Calculated properties

- orthorhombic Hf0.5Zr0.5O2(100) on amorphous SiO2, O vacancy with added F (charge +1; 0.4 Å into the orthorhombic Hf0.5Zr0.5O2 from the interface; nearest its centre are F at 0.0 Å, Zr at 2.1 Å and Hf at 2.1 Å) in a stack: PBEsol on HSE06 geometries (remark: atoms' shifts narrowly missed their lab check; one small model of the interface; the alloy is an ordered stand-in) initial-state Zr 3d binding-energy shift caused by the defect (one atom 2.1 Å from the defect's centre) 0.40 eV, initial-state Hf 4f binding-energy shift caused by the defect (one atom 2.1 Å from the defect's centre) 0.24 eV, initial-state O 1s binding-energy shift caused by the defect (one atom 2.5 Å from the defect's centre, the lower in value of 2 sorts there) 0.08 eV, initial-state O 1s binding-energy shift caused by the defect (one atom 2.5 Å from the defect's centre, the higher in value of 2 sorts there) 0.21 eV, initial-state O 1s binding-energy shift caused by the defect (one atom 2.6 Å from the defect's centre) 0.20 eV, initial-state O 1s binding-energy shift caused by the defect (one atom 2.7 Å from the defect's centre) -0.02 eV